cubic TiRuIrAl (No. 216); HSE06; enthalpy of formation -1.27 eV per atom
triclinic K2InBiI4Br2 (No. 1); HSE06; theoretical band-gap energy 1.95 eV
CaAg2Si2 (I4/mmm); r2SCAN; resistivity ρ at 300 K 9.0 μΩ cm
orthorhombic trifluoroarsine (No. 33), at 4.5 GPa; HSE06+D3(BJ); V/N 13.2 Å^3/atom
orthorhombic Sc2InAlN4 (No. 65); SevenNet-0 (machine-learned potential); bulk modulus B 208 GPa
orthorhombic Al3NPAs (No. 44); PET-OMAD-S (machine-learned potential) (remark: without LO-TO splitting); highest optical phonon frequency at Γ 502 cm-1
hexagonal dihafnium sulfide (No. 194), +2.4% biaxial strain in the (10-10) plane, other dimensions held; r2SCAN (remark: without LO-TO splitting); highest optical phonon frequency at Γ 283 cm-1
trigonal NaLiBe2Bi2 (No. 164); PBEsol; lowest zone-center optical phonon frequency (negative if imaginary) 28.92 cm-1
monoclinic PbSnS3 (No. 12), on the lattice of BaSnS3; r2SCAN; lowest zone-center optical phonon frequency (negative if imaginary) -44.96 cm-1
tetragonal magnesium boronitride (No. 123); DD-r2SCANH; theoretical band-gap energy 1.92 eV
PdPtSn2S8 (P-1); HSE06+D3(BJ); V/N 19.6 Å^3/atom
rhombohedral TiSiC2 (No. 160), at 4.5 GPa; r2SCANh; theoretical band-gap energy 2.12 eV